| compound | space group | theory | Pugh's ductility index (B/G) | longitudinal sound velocity [km/s] | transverse acoustic velocity [km/s] | mean acoustic wave velocity [km/s] | Debye temperature TD [K] | κph,min [W/m-K] |
|---|---|---|---|---|---|---|---|---|
| Tb3FeGaS7 (terbium iron gallium sulfide) | P63 | r²SCAN | 1.97 | 4.50 | 2.48 | 2.76 | 300 | 0.70 |
| AgBi2S3Cl | P21/m | r²SCAN | 2.80 | 3.39 | 1.67 | 1.87 | 194 | 0.45 |